Calculated properties

compound & functional & ideal work of separation (W$_{sep}$) [J m-2] & shortest interatomic distance across the interface [angstrom] & contact potential difference Φ(IrO$_2$) − Φ(Ti) [eV] \\
\hline
IrO$_2$(101)/Ti(10$\bar{1}$1) stack & r2SCAN+rVV10 & 7.44 & 1.84 & 1.36 \\